Formula & Symmetry & Theory & Result \\
\hline
Ba4CuGa3 & Pmm2 & r²SCAN & dNN(Cu–Ga) 2.41 Å; first-neighbor distance r(Ga–Ga) 2.54 Å; dNN(Ba–Cu) 3.32 Å; dNN(Ba–Ga) 3.32 Å \\
Ru2GaGe & Fm-3m & r²SCAN & Ru 4d contribution to N(EF) in states per eV per Ru atom 0.76; Ga 4s contribution to N(EF) in states per eV per Ga atom 0.044; Ga 4p contribution to N(EF) in states per eV per Ga atom 0.11; Ge 4s contribution to N(EF) in states per eV per Ge atom 0.054; Ge 4p contribution to N(EF) in states per eV per Ge atom 0.095 \\
K₂O₁₂PaTe₃ & R3̄m & r²SCAN & unscreened Drude plasma frequency ħω_p 2.01 eV; minimum unscreened ħω_p over polarizations 0.32 eV; lowest plasmon energy 1.27 eV; interband absorption onset energy 3.30 eV; width of the transparency window above the plasmon 2.03 eV; total solar absorptance of an opaque surface 79 % \\
ZrIrSi2 & Cmcm & r²SCAN & bulk elastic modulus 176 GPa \\
GeO₄PbSr & P2₁2₁2₁ & r2SCAN + spin-orbit coupling & valence-band spin splitting 4 meV; CB spin splitting 130 meV \\
Rb4NaPa3Se8 & R-3m & r2SCAN+rVV10 shifted to the HSE06 gap & calculated onset energy in excess of the band gap Eg 0.17 eV; threshold energy for direct absorption of 10 per micrometer 3.01 eV; direct absorption coefficient at 589 nm 1.6 per μm; ideal solar cell efficiency for a 0.5 μm thick absorber with direct absorption only 0.7 % \\
Br₆FLi₄V & Cm & r2SCAN+U+rVV10 & main component Vzz of the EFG tensor at V 6.91 ×10²¹ V/m²; electric field gradient asymmetry η at the vanadium nucleus 0.57; V NQCC (absolute value) 8.68 MHz; highest ν_NQR(V) 1.80 MHz; main component Vzz of the EFG tensor at F 1.53 ×10²¹ V/m²; electric field gradient asymmetry η at the fluorine nucleus 0.92 \\
SrMg2Zn9 & R-3m & r²SCAN & average Bader volume of Sr 17.8 Å3; average Bader volume of Mg 7.1 Å3; average Bader volume of Zn 19.2 Å3 \\
As₂CuHo & P4/nmm & r²SCAN & L* 72; CIELAB a* (+ red, − green) 5; CIELAB b* 6; C*ab 8 \\
BaS₁₆Ti₁₀ & P1̄ & r²SCAN & E_f -1.71 eV per atom \\
AlC₃Hf₄ & P6₃/mmc & r²SCAN & R(450 nm) 42 %; R(550 nm) 51 %; R(633 nm) 50 %; R(650 nm) 49 % \\
orthorhombic MoPRu & - & r²SCAN & main component Vzz of the EFG tensor at Mo -7.79 ×10²¹ V/m²; electric field gradient asymmetry η at the molybdenum nucleus 0.47; Mo NQCC (absolute value) 4.14 MHz; highest ν_NQR(Mo) 1.19 MHz; main component Vzz of the EFG tensor at Ru -1.31 ×10²¹ V/m²; electric field gradient asymmetry η at the ruthenium nucleus 0.91 \\